Calculated properties

low-density amorphous InGaZnO4 (4.75 g/cm³), O atom (bonded to 1 In, 1 Ga and 1 Zn; 3.92 Å from the defect) (the lower in coupling of 2 such) at interstitial H (charge +1; as a hydroxyl; nearest metals Zn at 2.5 Å, Ga at 2.6 Å, Zn at 2.6 Å, In at 2.6 Å and In at 2.8 Å)
functional: HSE06 on r²SCAN geometries
remark: such values missed their lab check; a learned potential made the glass
oxygen-17 quadrupolar coupling C_Q: 4.09 MHz